Calculated properties

yttrium and tantalum co-doped tetragonal-phase ZrO2 (P42/nmc), at 6.25% and 6.25% of cation sites, respectively, stress-free, one quasi-random Zr28Y2Ta2O64 cell / r2SCAN+rVV10 (remark: this method missed its lab check) / mean static permittivity (at fixed strain): 47.1 / lowest principal static permittivity (at fixed strain): 20.5 / middle principal static permittivity (at fixed strain): 54.6 / highest principal static permittivity (at fixed strain): 66.1
amorphous oxide of Ga and Zn in the atomic ratio 1:5, Zn atom (with a share of the trapped electrons; neighbours O at 1.95 and 1.96 Å; H at 2.00 Å; nearest metal Zn at 2.46 Å; 1.44 Å from the defect) at an O vacancy holding one H (charge -1; as H on metal; the missing O was bonded to 4 Zn; nearest metals Zn at 1.4 Å, Zn at 1.6 Å, Zn at 1.8 Å, Zn at 2.2 Å and Zn at 3.6 Å) / DFT-r2SCAN (remark: not checked against measurements; a learned potential made the glass; metals trap two of the electrons, and in HSE06 such forms are almost never as stable as charge +1; without the cell's charged background, about 0.2 eV higher per unit of positive charge; with the core hole its sign may differ) / initial-state Zn 1s binding-energy shift (relative to its element's mean in the defect-free film): 1.21 eV / initial-state Zn 1s binding-energy shift (relative to the same atom without the defect): 1.39 eV